DFT results

O vacancy binding two H atoms in amorphous Ga-Zn-O (Ga:Zn = 1:5) / HSE06 hybrid DFT (remark: a learned potential made the glass; not checked against measurements) / standard deviation over sites of the reaction energy per H of filling the vacancy from H2 gas (charge 0 when empty and 0 when filled, Fermi level at the conduction band minimum) 0.24 eV / standard deviation over sites of the reaction energy per H of filling the vacancy from H2 gas (charge +2 when empty and 0 when filled, Fermi level at the conduction band minimum) 0.35 eV